First-principles data

We ran r2SCAN on ZnAl2Se3 [P3m1, No. 156] and found that its calculated Kane energy E_P of the lowest direct interband transition is 2.66 eV.
We ran r2SCAN on thallium(I) triiodide [P-3c1, No. 165] (gap: HSE06, wavelength: 589, thickness: 500) and found that its calculated Kane energy E_P of the lowest direct interband transition is 0.04 eV.
When Y2Cu2O5 [Pnma, No. 62] is calculated with r2SCAN+U, the calculated Kane energy E_P of the lowest direct interband transition is 0.00 eV, the calculated absorption onset relative to the band gap is 0.12 eV, the birefringence value (Δn) at λ = 589 nm is 0.130 and the refractive index n (λ = 589 nm) is 2.36.
When GaAsHBr [P3m1, No. 156] is calculated with r2SCAN, the calculated Kane energy E_P of the lowest direct interband transition is 9.47 eV.
We ran r2SCAN on zinc molybdate [P2/c, No. 13] and found that its calculated Kane energy E_P of the lowest direct interband transition is 0.50 eV.
When Pb4MgSeS4 [I4/m, No. 87] (gap: HSE06, wavelength: 589, thickness: 500) is calculated with r2SCAN+rVV10, the calculated Kane energy E_P of the lowest direct interband transition is 0.90 eV.
When GdAu3O6 [I41/a] (gap: HSE06, wavelength: 589, thickness: 500) is calculated with r2SCAN, the calculated Kane energy E_P of the lowest direct interband transition is 0.00 eV.
When KUS3 [Pnma, No. 62] is calculated with r2SCAN, the calculated Kane energy E_P of the lowest direct interband transition is 0.00 eV.
When Pt2GaSbS2 [P21, No. 4] (gap: G0W0, wavelength: 248, thickness: 500) is calculated with r2SCAN, the calculated Kane energy E_P of the lowest direct interband transition is 0.14 eV.
When FeGaRh2O6 [R3, No. 146] is calculated with r2SCAN+U, the calculated Kane energy E_P of the lowest direct interband transition is 0.02 eV, the calculated absorption onset relative to the band gap is 0.08 eV, the birefringence value (Δn) at λ = 589 nm is 0.245 and the refractive index n (λ = 589 nm) is 3.29.
We ran r2SCAN on AcZrNbO6 [P-31c, No. 163] (gap: HSE06, wavelength: 589, thickness: 500) and found that its calculated Kane energy E_P of the lowest direct interband transition is 0.01 eV.
We ran r2SCAN+rVV10 on In3Ga9O17 [P63/mmc, No. 194] and found that its calculated Kane energy E_P of the lowest direct interband transition is 1.54 eV.